bare Si(100), with buckled dimers (p(2×2)), one impact of a neutral 50 eV Ar atom, incident at 75° from the normal, on a line that passes 1.56 Å from Si at the top and 1.55 Å from Si 0.7 Å below the top, slab at 0 K
functional: DFT (r2SCAN)
remark: not checked against measurements; one trajectory, not a mean; too near zero to tell its sign
E_final − E_initial (relaxed slab + outgoing species at rest vs. untouched slab + free projectile): -0.03 eV